Computed values

At the LAK on r2SCAN geometries level, an O atom (of a hydroxyl; neighbours Ga at 1.92 Å (which has 4 O), Zn at 2.17 Å (4 O), In at 2.19 Å (6 O); H at 0.989 Å; 0.99 Å from the defect) at interstitial H (charge +1; as a hydroxyl; nearest metals Ga at 2.4 Å, Zn at 2.6 Å, Ga at 2.6 Å, In at 2.7 Å and In at 2.7 Å) in a-InGaZnO4 model prepared by cooling at 270 K/ps (remark: such values missed their lab check; a learned potential made the glass) shows a ¹⁷O quadrupole coupling C_Q (eQV_zz/h) of -4.68 MHz and an asymmetry parameter η of the electric field gradient tensor of 0.54.